Calculated properties

| Formula | System | Functional | Remark | Total spin population on the Ir atoms [electrons] | Total spin population on the O atoms [electrons] | Total spin population on the Sr atoms [electrons] | Total spin population on the Ti atoms [electrons] |
|---|---|---|---|---|---|---|---|
| antiferrodistortive SrTiO3 | iridium substituting for titanium, 0 charge state, S = 1/2, symmetry close to C1 | r2SCAN on HSE06 geometries | some of the distortion may be the host's own | 0.59 | 0.40 | 0.00 | 0.00 |